{"compound": "monoclinic zirconium dioxide", "space_group": "P2_1/c", "system": "nickel substitutional on zirconium, charge -1, spin 1/2, about C1 symmetry, nucleus: O with 3 Zr at 2.13 to 2.39 Å and 1 Ni at 2.19 Å, 2.19 Å from the atom with the most spin", "method": "DD-PBE0 on HSE06 geometries", "isotropic hyperfine parameter a for ¹⁷O [MHz]": -7.77, "electron–nuclear dipolar coupling constant T for ¹⁷O (A∥ = A_iso + 2T) [MHz]": 1.12, "¹⁷O nuclear quadrupole coupling e²Qq/h [MHz]": -2.92, "net unpaired spin inside the atomic Voronoi polyhedron [electrons]": -0.011}
{"compound": "α-Al2O3", "space_group": "R-3c", "system": "Ca on Al's site, charge +2, spin 3/2, about C3 symmetry, nucleus: O with 3 Al at 1.87 to 1.95 Å, 1 O at 2.14 Å and 1 Ca at 2.16 Å, 2.14 Å from the atom with the most spin, mean of 3 alike", "method": "r2SCAN on HSE06 geometries", "remark": "the ground state is unsure; in a test radical the isotropic part was over 25% off the all-electron value", "isotropic hyperfine parameter a for ¹⁷O [MHz]": -26.2, "electron–nuclear dipolar coupling constant T for ¹⁷O (A∥ = A_iso + 2T) [MHz]": -23.0}
{"compound": "ordered Hf0.5Zr0.5O2", "space_group": "Pc", "system": "gallium substitutional on hafnium paired with a fluorine substitutional on oxygen, polar orthorhombic phase, Hf and Zr in alternate (001) planes, charge +1, spin 1/2, on the O site with 2 Hf and 1 Zr at a mean 2.11 Å, about C1 symmetry, nucleus: O with 1 Hf at 2.05 Å and 2 Zr at 2.05 to 2.17 Å, 2.76 Å from the atom with the most spin", "method": "PBEsol on HSE06 geometries", "remark": "a lower, rearranged state exists", "isotropic hyperfine parameter a for ¹⁷O [MHz]": -4.19, "electron–nuclear dipolar coupling constant T for ¹⁷O (A∥ = A_iso + 2T) [MHz]": -7.63, "¹⁷O nuclear quadrupole coupling e²Qq/h [MHz]": -1.56, "net unpaired spin inside the atomic Voronoi polyhedron [electrons]": 0.047}
{"compound": "rutile titania", "system": "cobalt substitutional on titanium, charge +1, spin 1, about C1 symmetry, nucleus: O with 3 Ti at 1.87 to 2.01 Å, 2.79 Å from the atom with the most spin", "method": "DD-PBE0 on HSE06 geometries", "remark": "this charge is never the stable one", "isotropic hyperfine parameter a for ¹⁷O [MHz]": -1.56, "electron–nuclear dipolar coupling constant T for ¹⁷O (A∥ = A_iso + 2T) [MHz]": -1.68, "¹⁷O nuclear quadrupole coupling e²Qq/h [MHz]": -1.68, "net unpaired spin inside the atomic Voronoi polyhedron [electrons]": 0.018}
{"compound": "argutite (germania)", "system": "nitrogen substitutional on oxygen paired with a nitrogen substitutional on oxygen, charge -1, spin 1/2, about C1 symmetry, nucleus: O with 3 Ge at 1.85 to 1.91 Å, 2.71 Å from the atom with the most spin", "method": "HSE06", "isotropic hyperfine parameter a for ¹⁷O [MHz]": -3.28, "electron–nuclear dipolar coupling constant T for ¹⁷O (A∥ = A_iso + 2T) [MHz]": -2.53, "¹⁷O nuclear quadrupole coupling e²Qq/h [MHz]": 7.55, "asymmetry parameter η": 0.18, "net unpaired spin inside the atomic Voronoi polyhedron [electrons]": 0.012, "site-projected net spin of p character (PAW sphere) [electrons]": 0.010}
{"compound": "hafnia (HfO2)", "space_group": "Pca2_1", "system": "strontium substitutional on hafnium paired with a strontium substitutional on hafnium, charge 0, spin 1, about C1 symmetry, nucleus: O with 1 O at 2.07 Å and 4 Hf at 2.16 to 2.27 Å, 2.07 Å from the atom with the most spin", "method": "r2SCAN on HSE06 geometries", "remark": "the electron may be partly the host's own; in a test radical the isotropic part was over 25% off the all-electron value", "isotropic hyperfine parameter a for ¹⁷O [MHz]": -45.5, "electron–nuclear dipolar coupling constant T for ¹⁷O (A∥ = A_iso + 2T) [MHz]": -27.9}
{"compound": "zincite (zinc(II) oxide)", "system": "fluorine substitutional on oxygen paired with a silver substitutional on zinc, charge +1, spin 1/2, about Cs symmetry, nucleus: O with 3 Zn at 1.94 to 1.99 Å and 1 Ag at 2.05 Å, 2.05 Å from the atom with the most spin, mean of 2 alike", "method": "PBEsol on HSE06 geometries", "isotropic hyperfine parameter a for ¹⁷O [MHz]": -8.61, "electron–nuclear dipolar coupling constant T for ¹⁷O (A∥ = A_iso + 2T) [MHz]": -19.9, "¹⁷O nuclear quadrupole coupling e²Qq/h [MHz]": -1.67, "net unpaired spin inside the atomic Voronoi polyhedron [electrons]": 0.124}
{"compound": "bixbyite yttria", "system": "zinc substitutional on yttrium, charge 0, spin 1/2, on the Y site with 6 O at a mean 2.28 Å, about C1 symmetry, nucleus: O with 4 Y at 2.26 to 2.37 Å, 2.79 Å from the atom with the most spin", "method": "r2SCAN on HSE06 geometries", "remark": "a lower, rearranged state exists; in a test radical the isotropic part was over 25% off the all-electron value", "isotropic hyperfine parameter a for ¹⁷O [MHz]": -18.1, "electron–nuclear dipolar coupling constant T for ¹⁷O (A∥ = A_iso + 2T) [MHz]": -16.0}